DFT results

Formula	Space group	Case	Functional	Remark	Result
Zn2PbGeO4	-	sheet	AM05	doubtful: the cell and its end members may not have kept one structure	energy of mixing from ZnPbO2 and ZnGeO2 as such sheets -30.61 meV/atom
(11-20)-oriented TaWC surface	P3m1	4.6 Å thick layer	r2SCAN+rVV10	-	surface energy 3.89 J/m2
Ba2Ge	Pnma	Ga_Ge, 1 out of 8	RPBE	-	calculated gap between filled and empty levels 0.000 eV
LuBiAl2O6	R3	Ge substituting for Bi, 1 in 4	PBE	-	net spin moment of the cell 0.998 μB; largest spin moment on one atom 0.286 μB